DFT results

formula	symmetry	theory	result
Ir1 La3 Sn2	Pnma, No. 62	r²SCAN	mean Bader basin volume V_Bader of La 25.7 Å³; mean Bader basin volume V_Bader of Ir 28.5 Å³; mean Bader basin volume V_Bader of Sn 37.6 Å³
Br4 Cl2 Rb2 Tc1	I4/mmm, No. 139	r2SCAN+rVV10	mean Bader basin volume V_Bader of Rb 27.6 Å³; mean Bader basin volume V_Bader of Tc 13.2 Å³; mean Bader basin volume V_Bader of Br 34.8 Å³; mean Bader basin volume V_Bader of Cl 30.3 Å³
Au2 Y3	P4/mbm, No. 127	r²SCAN	mean Bader basin volume V_Bader of Y 19.1 Å³; mean Bader basin volume V_Bader of Au 34.4 Å³
Ce1 P2 Rb3 S8	P21, No. 4	r2SCAN+rVV10	mean Bader basin volume V_Bader of Rb 27.8 Å³; mean Bader basin volume V_Bader of Ce 20.0 Å³; mean Bader basin volume V_Bader of P 9.8 Å³; mean Bader basin volume V_Bader of S 31.5 Å³
Nb3Mn2Ga3	Immm	r²SCAN	mean Bader basin volume V_Bader of Nb 16.3 Å³; mean Bader basin volume V_Bader of Mn 13.5 Å³; mean Bader basin volume V_Bader of Ga 16.8 Å³
Mg1 Ni1 Pt1 Ti1	F-43m, No. 216	r²SCAN	mean Bader basin volume V_Bader of Mg 5.0 Å³; mean Bader basin volume V_Bader of Ti 9.8 Å³; mean Bader basin volume V_Bader of Ni 16.7 Å³; mean Bader basin volume V_Bader of Pt 26.7 Å³
Au9 Cu1 Mn2	P4/mmm, No. 123	r²SCAN	mean Bader basin volume V_Bader of Mn 11.1 Å³; mean Bader basin volume V_Bader of Cu 11.7 Å³; mean Bader basin volume V_Bader of Au 18.6 Å³
Ir1 Mg3 Y4	P4/mmm, No. 123	r²SCAN	mean Bader basin volume V_Bader of Y 20.7 Å³; mean Bader basin volume V_Bader of Mg 28.7 Å³; mean Bader basin volume V_Bader of Ir 35.0 Å³